| crystal | symmetry | system | theory | remark | result |
|---|---|---|---|---|---|
| silicon (Si) | - | indium–aluminum defect pair (InSi–AlSi), most stable geometry for each charge state | r2SCAN | the pair may not be bound | minimum principal component of the elastic dipole tensor, charge state -2, Fermi level at the valence band maximum (positive for expansion) 9.2 eV; intermediate principal value of the elastic dipole tensor (positive = expansive) for charge state -2, Fermi level at the VBM 10.1 eV; elastic dipole tensor, max. principal value (q = -2, E_F at VBM, > 0 for expansion) 10.1 eV |
| wurtzite AlN | P63mc | interstitial H, in its lowest form at each charge | HSE06 | not checked against measurements | minimum principal component of the elastic dipole tensor, charge state -1, Fermi level at the valence band maximum (positive for expansion) 2.5 eV; intermediate principal value of the elastic dipole tensor (positive = expansive) for charge state -1, Fermi level at the VBM 6.9 eV; elastic dipole tensor, max. principal value (q = -1, E_F at VBM, > 0 for expansion) 6.9 eV |
| bixbyite In2O3 | Ia-3 | Si on In's site next to interstitial O, in its lowest form at each charge | r2SCAN | not checked against measurements | minimum principal component of the elastic dipole tensor, charge state -1, Fermi level at the valence band maximum (positive for expansion) -2.4 eV; intermediate principal value of the elastic dipole tensor (positive = expansive) for charge state -1, Fermi level at the VBM 1.9 eV; elastic dipole tensor, max. principal value (q = -1, E_F at VBM, > 0 for expansion) 17.6 eV |
| monoclinic HfO2 | P21/c | Ta on Hf's site, in its lowest form at each charge | r2SCAN | the supercell may bias an open shell's anisotropy; not checked against measurements | algebraically smallest eigenvalue of P_ij, the elastic dipole tensor, in the 0 charge state (positive if the crystal expands) -5.3 eV; intermediate eigenvalue of the elastic dipole tensor in charge state 0 (positive for lattice expansion) -2.1 eV; largest principal value of the elastic dipole tensor in charge state 0 (positive for lattice expansion) 0.3 eV |
| IGZO (InGaZnO4) | P2/m, no. 10 | zinc–hafnium defect pair (ZnGa–HfIn), ordered cation arrangement, most stable geometry at each charge q | HSEsol | the supercell may bias an open shell's anisotropy; not checked against measurements | minimum principal component of the elastic dipole tensor, charge state +1, Fermi level at the valence band maximum (positive for expansion) 0.8 eV; intermediate principal value of the elastic dipole tensor (positive = expansive) for charge state +1, Fermi level at the VBM 2.7 eV; elastic dipole tensor, max. principal value (q = +1, E_F at VBM, > 0 for expansion) 7.5 eV |
| 4H-silicon carbide | P6_3mc, no. 186 | vacancy–nitrogen defect pair (VC–NC), most stable geometry for each charge state | HSE06 | not checked against measurements | minimum principal component of the elastic dipole tensor, charge state +1, Fermi level at the valence band maximum (positive for expansion) -15.3 eV; intermediate principal value of the elastic dipole tensor (positive = expansive) for charge state +1, Fermi level at the VBM -14.9 eV; elastic dipole tensor, max. principal value (q = +1, E_F at VBM, > 0 for expansion) 8.6 eV |
| beta-Ga2O3 | C2/m | Li on Ga's site next to a vacancy of O, in its lowest form at each charge | DD-r2SCAN | not checked against measurements | algebraically smallest eigenvalue of P_ij, the elastic dipole tensor, in the 0 charge state (positive if the crystal expands) -1.1 eV; intermediate eigenvalue of the elastic dipole tensor in charge state 0 (positive for lattice expansion) 3.1 eV; largest principal value of the elastic dipole tensor in charge state 0 (positive for lattice expansion) 4.6 eV |
| alpha-Al2O3 | R-3c | Be on Al's site, in its lowest form at each charge | r2SCAN | not checked against measurements | minimum principal component of the elastic dipole tensor, charge state -1, Fermi level at the valence band maximum (positive for expansion) -2.2 eV; intermediate principal value of the elastic dipole tensor (positive = expansive) for charge state -1, Fermi level at the VBM 0.3 eV; elastic dipole tensor, max. principal value (q = -1, E_F at VBM, > 0 for expansion) 0.3 eV |
| gallium nitride (GaN) | - | palladium at an interstitial site (Pd_i), at the lowest point of the migration energy curve | PBEsol | not checked against measurements | algebraically smallest eigenvalue of P_ij, the elastic dipole tensor, in the 0 charge state (positive if the crystal expands) 20.5 eV; intermediate eigenvalue of the elastic dipole tensor in charge state 0 (positive for lattice expansion) 22.6 eV; largest principal value of the elastic dipole tensor in charge state 0 (positive for lattice expansion) 29.1 eV |
| monoclinic ZrO2 | P21/c | Sr on Zr's site, in its lowest form at each charge | r2SCAN | not checked against measurements | minimum principal component of the elastic dipole tensor, charge state -2, Fermi level at the valence band maximum (positive for expansion) 10.3 eV; intermediate principal value of the elastic dipole tensor (positive = expansive) for charge state -2, Fermi level at the VBM 17.2 eV; elastic dipole tensor, max. principal value (q = -2, E_F at VBM, > 0 for expansion) 24.5 eV |
| A-lanthanum oxide | - | hydrogen–silicon defect pair (H_i–Si_La), most stable geometry for each charge state | r2SCAN | not checked against measurements | minimum principal component of the elastic dipole tensor, charge state +2, Fermi level at the valence band maximum (positive for expansion) -11.0 eV; intermediate principal value of the elastic dipole tensor (positive = expansive) for charge state +2, Fermi level at the VBM -7.9 eV; elastic dipole tensor, max. principal value (q = +2, E_F at VBM, > 0 for expansion) 7.8 eV |
| HfZrO4 | Pc | interstitial Cr, an ordered alloy, in the lowest form on its migration path | PBEsol | a rival form or path lies close; the supercell may bias an open shell's anisotropy; not checked against measurements | algebraically smallest eigenvalue of P_ij, the elastic dipole tensor, in the 0 charge state (positive if the crystal expands) 12.4 eV; intermediate eigenvalue of the elastic dipole tensor in charge state 0 (positive for lattice expansion) 14.6 eV; largest principal value of the elastic dipole tensor in charge state 0 (positive for lattice expansion) 16.3 eV |